Computed values

Na2ZrI6 (space group R-3), Te on I's site by r2SCAN+rVV10, against HSE06's band edges → deepest defect level measured from the nearest band edge 1.26 eV, defect donor level below the conduction band edge 1.85 eV, acceptor level above the VBM 1.26 eV
cesium tetrachloropalladate(II) (space group P4/mmm), Hᵢ center by r2SCAN+rVV10, against HSE06's band edges → deepest defect level measured from the nearest band edge 1.60 eV, donor level of interstitial hydrogen below the conduction-band minimum 1.60 eV, acceptor level above the VBM 2.79 eV
Tl₂Cd₃Br₈ (space group R3̄m), In_Cd center by r2SCAN+rVV10, against HSE06's band edges → deepest defect level measured from the nearest band edge 1.66 eV, donor ionization energy 1.66 eV, acceptor level above the VBM 2.25 eV
KErBr₄ (space group P2/c), Hᵢ center by r2SCAN, against HSE06's band edges (remark: 4f levels left out) → deepest defect level measured from the nearest band edge 2.69 eV, donor level of interstitial hydrogen below the conduction-band minimum 2.88 eV, acceptor level above the VBM 2.69 eV
RbPrSe₂ (space group R3̄m), Hᵢ center by r2SCAN+rVV10, against HSE06's band edges (remark: 4f levels left out) → deepest defect level measured from the nearest band edge 1.03 eV, defect donor level below the conduction band edge 1.03 eV, acceptor level of interstitial hydrogen above the valence-band maximum 1.60 eV
LiYTe2 (space group P-3m1), interstitial H by r2SCAN+rVV10, against HSE06's band edges → deepest defect level measured from the nearest band edge 0.57 eV, defect donor level below the conduction band edge 0.98 eV, acceptor level of interstitial hydrogen above the valence-band maximum 0.57 eV
Y₆TeO₁₂ (space group R3̄), Hᵢ center by r2SCAN, against HSE06's band edges → deepest defect level measured from the nearest band edge 1.37 eV, donor level of interstitial hydrogen below the conduction-band minimum 1.37 eV
Rb₃Sb₂Cl₉ (space group P3̄m1), S_Cl center by r2SCAN+rVV10, against HSE06's band edges → deepest defect level measured from the nearest band edge 0.59 eV, defect donor level below the conduction band edge 2.40 eV, acceptor ionization energy of the dopant 0.59 eV
4H-tin disulfide, Hᵢ center by a hydrogen-like model (on r2SCAN+rVV10's band mass) → deepest defect level measured from the nearest band edge 0.04 eV, defect donor level below the conduction band edge 0.04 eV
zinc blende beryllium selenide, Hᵢ center by r2SCAN, against HSE06's band edges → deepest defect level measured from the nearest band edge 1.67 eV, defect donor level below the conduction band edge 1.82 eV, acceptor level of interstitial hydrogen above the valence-band maximum 1.67 eV
KPrTe₂ (space group R3̄m), Sb_Te center by r2SCAN+rVV10, against HSE06's band edges (remark: 4f levels left out) → deepest defect level measured from the nearest band edge 0.71 eV, acceptor ionization energy of the dopant 0.71 eV